Computed values

When niobium-site tungsten in NbHf4C5 (I4/m) (on 1 of 4 sublattice sites) is calculated with DFT (r2SCAN), the lattice parameter a is 7.265 angstrom, the unit-cell parameter c is 4.597 angstrom, the mean dopant–neighbour distance over the 6 closest atoms is 2.248 angstrom and the change in average atomic volume is -0.592 %.

We ran DFT (r2SCAN) on fluorine-site sulfur in LiF2H (R-3m) (on 1 of 16 sublattice sites) and found that its lattice parameter a is 3.009 angstrom, its unit-cell parameter c is 13.51 angstrom, its mean dopant–nearest-neighbour distance is 1.436 angstrom and its change in average atomic volume is 7.924 %.

We ran DFT (r2SCAN) on niobium-site titanium (14-fold site) in GaNb3C (Cmcm) (on 1 of 18 sublattice sites) and found that its lattice parameter a is 3.283 angstrom, its b is 10.74 angstrom, its unit-cell parameter c is 8.407 angstrom, its mean dopant–neighbour distance over the 2 closest atoms is 2.135 angstrom and its change in average atomic volume is -0.287 %.

When nickel-site palladium (next to 10 Ni and 2 Rh) in Ni7Rh (Fm-3m) (on 1 of 28 sublattice sites) is calculated with DFT (PBEsol), the lattice parameter a is 7.067 angstrom, the mean dopant–neighbour distance over the 12 closest atoms is 2.542 angstrom and the change in average atomic volume is 1.341 %.

We ran DFT (r2SCAN) on copper-site zinc in Cu2AgI4 (P-42m) (on 1 of 8 sublattice sites) and found that its lattice parameter a is 6.009 angstrom, its unit-cell parameter c is 6.389 angstrom, its mean dopant–neighbour distance over the 4 closest atoms is 2.635 angstrom and its change in average atomic volume is 1.178 %.

When silicon-site arsenic in Au2YSi2 (I4/mmm) (on 1 of 10 sublattice sites) is calculated with DFT (r2SCAN), the lattice parameter a is 4.263 angstrom, the unit-cell parameter c is 10.27 angstrom, the mean dopant–neighbour distance over the 5 closest atoms is 2.730 angstrom and the change in average atomic volume is 1.470 %.

When palladium-site gold (site 1 of 4) in Pd9Hf2La (P4/mmm) (on 1 of 18 sublattice sites) is calculated with DFT (r2SCAN), the lattice parameter a is 4.083 angstrom, the unit-cell parameter c is 12.08 angstrom, the mean dopant–neighbour distance over the 12 closest atoms is 2.963 angstrom and the change in average atomic volume is 0.799 %.

We ran DFT (r2SCAN) on TiPd3La2Ge4 (C222) and found that its lattice parameter a is 6.065 angstrom, its b is 6.067 angstrom and its unit-cell parameter c is 10.76 angstrom.

We ran DFT (r2SCAN) on Mo8Nb2Hf (C2/m) and found that its lattice parameter a is 16.36 angstrom, its b is 3.197 angstrom, its unit-cell parameter c is 7.160 angstrom and its conventional unit cell angle β is 105.3 deg.

When Ni2Y2Se (R-3m) is calculated with DFT (r2SCAN), the lattice parameter a is 3.936 angstrom, the unit-cell parameter c is 22.66 angstrom, the density ρ is 6.131 g/cm³, the mean nearest-neighbor separation is 2.664 angstrom and the shortest interatomic distance is 2.276 angstrom.

We ran DFT (r2SCAN) on VTi2Zr2N5 (I4mm) and found that its lattice parameter a is 3.097 angstrom, its unit-cell parameter c is 21.95 angstrom, its density ρ is 6.297 g/cm³, its mean nearest-neighbor separation is 2.116 angstrom and its shortest interatomic distance is 1.984 angstrom.

We ran r2SCAN+rVV10 on Sb substituting for Se (site 1 of 5) in Ge8SSe7 (Cm) (1 in 14) and found that its lattice parameter a is 8.983 angstrom, its b is 7.589 angstrom, its unit-cell parameter c is 10.95 angstrom, its mean dopant–neighbour distance over the 3 closest atoms is 2.701 angstrom and its change in average atomic volume is 0.089 %.

When zirconium-site molybdenum in Fe3VZr2 (R-3m) (on 1 of 8 sublattice sites) is calculated with DFT (r2SCAN) (remark: doubtful), the lattice parameter a is 5.066 angstrom, the unit-cell parameter c is 12.23 angstrom, the mean dopant–neighbour distance over the 16 closest atoms is 2.959 angstrom and the change in average atomic volume is -1.718 %.

We ran DFT (r2SCAN) on CeS2 (Fm-3m) and found that its lattice parameter a is 6.554 angstrom, its density ρ is 4.819 g/cm³, its mean nearest-neighbor separation is 2.838 angstrom and its average distance from S to its 4 nearest neighbors is 2.838 angstrom. Experiment gives CeS2 (orthorhombic, Pnma) a density of 4.9 g/cm³.

We ran DFT (r2SCAN) on La3Y12Sc (P4/mmm) and found that its lattice parameter a is 5.121 angstrom and its unit-cell parameter c is 20.46 angstrom.

When Mn substituting for Ru in VRu2Ga (Fm-3m) (1 in 16) is calculated with DFT (r2SCAN), the lattice parameter a is 5.961 angstrom, the mean dopant–neighbour distance over the 8 closest atoms is 2.535 angstrom and the change in average atomic volume is -0.623 %.

When CaPdIn6 (P4/mmm) is calculated with DFT (r2SCAN) (remark: doubtful: the k-mesh, or the interpolation on it, may be too coarse), the lattice parameter a is 4.628 angstrom and the unit-cell parameter c is 9.480 angstrom.

We ran hybrid DFT (HSE06) on Lu substituting for La (7-fold site) in La3BiO7 (Cmcm) (1 in 12) and found that its lattice parameter a is 7.811 angstrom, its b is 11.08 angstrom, its unit-cell parameter c is 7.928 angstrom, its mean dopant–neighbour distance over the 7 closest atoms is 2.349 angstrom and its change in average atomic volume is -1.485 %.

When iron-site aluminum (next to 3 Co, 10 Fe and 1 Ge) in CoFe6Ge (R-3m) (on 1 of 24 sublattice sites) is calculated with DFT (r2SCAN), the lattice parameter a is 4.056 angstrom, the unit-cell parameter c is 20.02 angstrom, the mean dopant–neighbour distance over the 14 closest atoms is 2.662 angstrom and the change in average atomic volume is 0.401 %.

We ran DFT (PBEsol) on plutonium-site lanthanum in C15 Al2Pu (on 1 of 16 sublattice sites) and found that its lattice parameter a is 7.690 angstrom, its mean dopant–neighbour distance over the 16 closest atoms is 3.265 angstrom and its change in average atomic volume is 1.182 %.

We ran DFT (PBEsol) on Pd substituting for Ag (next to 4 Ag, 5 Co and 3 Cu) in Co2Ag2Cu3 (Cm) (1 in 10) and found that its lattice parameter a is 8.557 angstrom, its b is 2.632 angstrom, its unit-cell parameter c is 7.882 angstrom, its mean dopant–neighbour distance over the 12 closest atoms is 2.635 angstrom and its change in average atomic volume is -0.419 %.

We ran DFT (r2SCAN) on bismuth-site arsenic (site 2 of 3) in Bi4Mg2SrBa (I4mm) (on 1 of 20 sublattice sites) and found that its lattice parameter a is 4.660 angstrom, its unit-cell parameter c is 24.44 angstrom, its mean dopant–neighbour distance over the 4 closest atoms is 2.724 angstrom and its change in average atomic volume is -1.023 %.

We ran r2SCAN+D3(BJ) on Pt2SSeTe2 (P-3m1) and found that its lattice parameter a is 3.860 angstrom and its unit-cell parameter c is 20.10 angstrom.

We ran DFT (r2SCAN) on yttrium-site tantalum in Pt2ScY (P21/m) (on 1 of 8 sublattice sites) and found that its lattice parameter a is 5.835 angstrom, its b is 4.573 angstrom, its unit-cell parameter c is 6.246 angstrom, its mean dopant–neighbour distance over the 14 closest atoms is 3.037 angstrom and its change in average atomic volume is -1.792 %.

When n = 2 Ruddlesden–Popper Ti2Sr3O7 is calculated with DFT (r2SCAN), the lattice parameter a is 3.902 angstrom and the unit-cell parameter c is 20.34 angstrom. Experiment gives it a = 3.9 Å (Ruddlesden-Popper n=2).

We ran DFT (r2SCAN) on silicon-site rhenium in Zn2SiO4-II (on 1 of 4 sublattice sites) and found that its lattice parameter a is 7.053 angstrom, its unit-cell parameter c is 6.629 angstrom, its mean dopant–neighbour distance over the 4 closest atoms is 1.909 angstrom and its change in average atomic volume is 4.098 %.

We ran DFT (PBEsol) on a freestanding sheet of MoWS3Se and found that its lattice parameter a is 3.177 angstrom, its b is 5.493 angstrom and its separation of the outermost nuclei along the surface normal is 3.275 angstrom.

When thallium-site indium in SnTl2F2Cl4 (C2/m) (on 1 of 8 sublattice sites) is calculated with r2SCAN+rVV10, the lattice parameter a is 8.998 angstrom, the b is 9.875 angstrom, the unit-cell parameter c is 6.654 angstrom, the mean dopant–neighbour distance over the 2 closest atoms is 2.857 angstrom and the change in average atomic volume is 0.022 %.

We ran DFT (PBEsol) on CoFe7 (Pmmm) and found that its lattice parameter a is 2.790 angstrom, its b is 3.949 angstrom and its unit-cell parameter c is 7.924 angstrom.

We ran r2SCAN+rVV10 on PtSn2HfS8 (P3m1) and found that its lattice parameter a is 3.620 angstrom and its unit-cell parameter c is 23.24 angstrom.

We ran DFT (r2SCAN) on Cd substituting for Cu in YCuSnS3 (Ama2) (1 in 6) and found that its lattice parameter a is 10.32 angstrom, its b is 12.96 angstrom, its unit-cell parameter c is 4.044 angstrom, its mean dopant–neighbour distance over the 4 closest atoms is 2.530 angstrom and its change in average atomic volume is 2.150 %.

We ran rVV10 on InBiTe3 (Cm) and found that its lattice parameter a is 7.639 angstrom, its b is 4.451 angstrom, its unit-cell parameter c is 10.51 angstrom, its density ρ is 6.812 g/cm³, its mean nearest-neighbor separation is 3.030 angstrom and its average distance from Te to its 3 nearest neighbors is 3.098 angstrom.